First-principles data

[DFT-r2SCAN] InAl2Sb3 (No. 156) (remark: without LO-TO splitting): highest zone-center phonon = 323 cm-1
[PET-OMat-S (machine-learned potential)] PdAuSn8 (C222) (remark: without LO-TO splitting): highest zone-center phonon = 147 cm-1
[DFT-PBEsol] ZrTiN2 (P-6m2), -0.75% biaxial strain in the (0001) plane (remark: without LO-TO splitting): highest zone-center phonon = 683 cm-1
[DFT-PBEsol] ScZnInO4 (No. 160), -0.8% [11-20] uniaxial strain (remark: without LO-TO splitting): highest zone-center phonon = 629 cm-1